{"formula": "a regular Si-Si bond with added H and Cl near the interface of Si4O5N2 on Si(001)", "case": "1.0 Å into the Si from interface 1", "xc": "DFT-HSE06", "remark": "one site in one model; its rebonding leaves an atom further out short of a bond; the defect moves or rebonds away from this site; this method missed its lab check", "isotropic HFCC (29Si) of the atom with the largest spin population, charge state -1 [MHz]": -115.9}
{"formula": "interstitial H near the Si(111)/Si3N4 interface", "case": "0.3 Å into the Si from interface 1, bonded to 1 N at charge +1, bonded to 1 Si at charge -1", "xc": "DFT-HSE06", "remark": "one site in one model; this method missed its lab check", "isotropic HFCC (29Si) of the atom with the largest spin population, charge state 0 [MHz]": -99.9}
{"formula": "Cu on Si's site near the interface of pseudomorphic Si0.75Ge0.25 on Si(001)", "case": "2.0 Å into the Si from interface 1, at a site bonded to 4 Si", "xc": "DFT-HSE06", "remark": "one site in one model; this method missed its lab check", "isotropic HFCC (29Si) of the atom with the largest spin population, charge state 0 [MHz]": -134.6}
{"formula": "an N vacancy near the interface of SiO2 on Si3N4 (model 2)", "case": "2.2 Å into the amorphous Si3N4 from interface 2, at a site bonded to 3 Si", "xc": "DFT-HSE06", "remark": "one site in one model; this method missed its lab check", "isotropic HFCC (29Si) of the atom with the largest spin population, charge state -2 [MHz]": -15.2}
{"formula": "vacancy on the C site near the SiO2-on-4H-SiC(11-20) interface", "case": "0.7 Å into the 4H-SiC from interface 1, at a site bonded to 4 Si", "xc": "DFT-HSE06", "remark": "one site in one model; this method missed its lab check", "isotropic HFCC (29Si) of the atom with the largest spin population, charge state -1 [MHz]": -481.5}
{"formula": "near-interface N vacancy in Si2N2O/Si(001)", "case": "2.4 Å into the amorphous Si2N2O from interface 1, at a site bonded to 3 Si", "xc": "DFT-HSE06", "remark": "one site in one model; this method missed its lab check", "isotropic HFCC (29Si) of the atom with the largest spin population, charge state 0 [MHz]": -628.1}
{"formula": "an O vacancy with added H near the interface of HfO2/SiO2 on Si(001) (model 2)", "case": "2.6 Å into the amorphous SiO2 from interface 1, the upper (001) face of Si against SiO2", "xc": "DFT-HSE06", "remark": "one site in one model; this method missed its lab check", "isotropic HFCC (29Si) of the atom with the largest spin population, charge state 0 [MHz]": -1146.9}
{"formula": "O vacancy with added H near the interface of monoclinic HfO2(001) on amorphous SiO2", "case": "0.5 Å into the monoclinic HfO2 from interface 2", "xc": "DFT-HSE06", "remark": "one site in one model; this method missed its lab check", "isotropic HFCC (29Si) of the atom with the largest spin population, charge state 0 [MHz]": -1302.4}
{"formula": "a Si vacancy near the interface of SiO2 on relaxed Si0.5Ge0.5(001)", "case": "4.9 Å into the Si0.5Ge0.5 from interface 2, at a site bonded to 2 Ge + 2 Si", "xc": "DFT-HSE06", "remark": "one site in one model; this method missed its lab check", "isotropic HFCC (29Si) of the atom with the largest spin population, charge state +1 [MHz]": -274.6}